First-principles data

- La3SiC2O9F3 (No. 38): DFT (PBEsol) (remark: doubtful: the cell and its end members may not have kept one structure) excess enthalpy over a mechanical mixture of P-62m LaCO3F and P-62m LaSiO3F 13.15 meV/atom